Crystal, Space group, Case, Theory, "Computed direct gap Eg,dir [eV]"
alpha-F2HK, #140, under uniaxial strain of -1.5% in the [110] direction, HSE06+D3(BJ), 9.350